DFT results

At the PBEsol+DMFT level, trigonal V₂Ti₄C₃N₃ [P3m1] shows a calculated band gap of 0.0 eV.

According to rMS-RPBEl, Mg2CdI6 [C2/m] (at 4 GPa) has a calculated band gap of 2.5 eV.

According to CAM-B3LYP, C31H19N3 [Cc] (-0.5% biaxial strain in the (001) plane) has a calculated band gap of 6.0 eV.

At the rMS-RPBEl level, hexagonal Zr₅BSn₃ [P6₃/mcm] shows a calculated band gap of 0.0 eV.

At the HSE06 level, monoclinic Mg₂CdZnTe₄ [C2] shows a calculated band gap of 2.4 eV.

According to revTPSS, tetragonal FePdP [P4/nmm] has a calculated band gap of 0.0 eV.

According to DD-PBE0, FrCs2Ag3Sb2 [R-3m] has a calculated band gap of 1.8 eV.

According to HLE17, tetragonal Sr₂AlNbO₆ [P4/mmm] (+2% axial strain in the [001] direction) has a calculated band gap of 0.8 eV.

According to rVV10, tetragonal La₂OS₂ [P4/nmm] (remark: doubtful: the gap is so narrow that the bands may be crossed or inverted) has a calculated band gap of 0.1 eV.

According to HSE06, tetragonal RbNa₂ReO₄ [I4̄] has a calculated band gap of 3.1 eV.

According to HSE06, tetragonal YPt₂Ge₂ [P4/nmm] (at 9 gigapascals) has a calculated band gap of 0.0 eV.

According to MS2, tetragonal MgGeP₂ [I4̄2d] (at 3 gigapascals) has a calculated band gap of 1.7 eV. When MgGeP2 (sphalerite, F-43m) at ambient pressure is measured, the band gap is 2.0 eV.

At the HSE06 level, monoclinic LaY₂In₃Se₆ [C2/m] (C2/m-ordered, unlike-pair fraction 67%) shows a calculated band gap of 1.5 eV.

According to DSH, orthorhombic Sr₄SeTe₃ [Cmmm] (+1.2% axial strain in the [100] direction) has a calculated band gap of 2.9 eV.

At the HSE06 level, tetragonal TlHBr₂ [I4/mcm] shows a calculated band gap of 3.5 eV.

According to LDA, LiZrPt2 [P4/mmm] (on the lattice of LiNbPt2) has a calculated band gap of 0.0 eV.